Q: What does PBEsol on HSE06 geometries give for an O vacancy with added 2 H (charge +2; 1.2 Å into the amorphous SiO2 from the interface at the Si face (0001) of 4H-SiC; nearest its centre are O at 1.2 Å, O at 2.1 Å and Si at 2.2 Å) in a stack of SiO2 on the polar faces of 4H-SiC (remark: atoms' shifts narrowly missed their lab check; one small model of the interface; the passivant doesn't stay bonded at the defect)?
A: The initial-state contribution to the defect-induced C 1s binding-energy shift ΔE_B of an individual atom 3.8 Å from the defect center (algebraically lower of 2 distinct shifts at that distance) is 1.02 eV, the defect-induced C 1s XPS binding energy shift in the initial-state approximation for the one atom of the higher-valued of 2 types located 3.8 Å from the center of the defect is 1.49 eV, the initial-state Si 2p BE with the defect minus that without it, for one atom 4.1 Å from the defect center is 0.46 eV, the initial-state C 1s BE with the defect minus that without it, for one atom 4.3 Å from the defect center is 3.19 eV, the initial-state Si 2p BE with the defect minus that without it, for one atom 4.8 Å from the defect center is 0.99 eV and the initial-state C 1s BE with the defect minus that without it, for one atom 5.9 Å from the defect center is 0.32 eV.